Simulation summary

Compound & Symmetry & Case & Theory & Remark & Result \\
\hline
Ga$_{4}$Al$_{2}$N$_{4}$SbP & Cm, monoclinic & biaxially strained by -1.5% in the (100) plane & r²SCAN+SOC & - & cell volume per atom 14.3 Å³/atom \\
Zr2GaN & R-3m & - & PET-OMat-S (machine-learned potential) & - & cell volume per atom 16.2 Å³/atom \\
CsBrF$_{2}$ & Pnnm, orthorhombic & +1.5% biaxial (010) strain at constant perpendicular cell length & PBEsol & - & energy relative to the unstrained structure 0.910 meV per atom; average in-plane normal stress (+ tensile, − compressive) 0.343 GPa \\
CsCl-type PdIn & - & - & LDA & - & cell volume per atom 16.6 Å³/atom \\
NbWB$_{2}$ & Amm2, orthorhombic & - & LDA & - & cell volume per atom 10.5 Å³/atom \\
Li12Sb3As & Pm-3m & - & HSE06 & - & calculated bandgap energy 1.27 eV \\
InSiTe3 & P-31m & - & r²SCAN+rVV10 & - & ΔE$_{f}$ -0.30 eV atom⁻¹ \\
ZrTi$_{2}$N & Cmmm, orthorhombic & at the lattice parameters of ZrTi$_{2}$O & r2SCAN & - & ρ(300 K) 18.7 μΩ·cm \\
PbSiO$_{4}$ & P2/c, monoclinic & - & r2SCAN & - & avg. NN distance at the Pb site (6 neighbors) 2.192 Å \\
In$_{3}$Al$_{2}$N$_{2}$P$_{3}$ & R3m, rhombohedral & - & PET-OMAD-S (machine-learned potential) & - & minimum optical phonon frequency ω$_{min}$ at the Γ point (imaginary modes negative) 35.70 cm-1 \\
ZrMo$_{3}$CN & Imm2, orthorhombic & - & r2SCAN & - & electron-phonon coupling strength λ 0.671; electron mean free path (EMFP) at 300 K 3.173 nm \\
AgPdSn & Cm & on the lattice of AgInSn & HSE06 & - & calculated bandgap energy 0.00 eV \\
MgZn$_{6}$In & P-6m2, hexagonal & at the lattice parameters of MgCu$_{6}$In & PBEsol & - & near-Fermi-level density of states (DOS, window half-width ≈ 0.2 eV) 0.273 states/eV per atom \\
Au5In & P-6m2 & - & optB86b-vdW & - & ΔE$_{f}$ 0.02 eV atom⁻¹ \\
AlBN$_{2}$ & Pm, monoclinic & +1.5% biaxial (100) strain at constant perpendicular cell length & HSEsol & - & calculated minimum vertical band gap 4.456 eV \\
lithium niobate-type magnesium titanate & - & - & PBEsol & - & conduction-band effective mass 1.81 m0 \\
YAl$_{2}$Ge$_{2}$ & P-3m1, trigonal & - & rev-vdW-DF2 & - & minimum optical phonon frequency ω$_{min}$ at the Γ point (imaginary modes negative) 105.0 cm-1 \\
CrCoPt2 & P4/mmm & - & HSE06 & doubtful: the cell isn't fully relaxed & net spin moment 1.53 μB per atom \\
B19 MoRh & - & - & OFR2 & - & near-Fermi-level density of states (DOS, window half-width ≈ 0.2 eV) 0.775 states/eV per atom; mean Fermi velocity ⟨v$_{F}$⟩ 5.081 10⁵ m/s \\
Ti$_{4}$NiAg & Cmmm, orthorhombic & at the lattice parameters of Ti$_{4}$PdAg & WC & - & near-Fermi-level density of states (DOS, window half-width ≈ 0.2 eV) 0.700 states/eV per atom \\
Y$_{2}$Ni$_{4}$SnSi$_{3}$ & Amm2, orthorhombic & - & PBEsol & without LO-TO splitting & highest phonon wavenumber at q = 0 (without LO–TO splitting) 413 cm-1 \\
ZrPt$_{2}$S$_{5}$Se & P3m1, trigonal & at the lattice parameters of TiPt$_{2}$S$_{5}$Se & r²SCAN+D3(BJ) & without LO-TO splitting & highest phonon wavenumber at q = 0 (without LO–TO splitting) 361 cm-1 \\
MgZn4Te5 & I-4 & - & r2SCAN & - & conduction-band effective mass 0.13 m0 \\
Nb$_{2}$MoCo & P4/mmm, tetragonal & +1.2% [001] uniaxial strain & PBEsol & without LO-TO splitting & highest phonon wavenumber at q = 0 (without LO–TO splitting) 239 cm-1 \\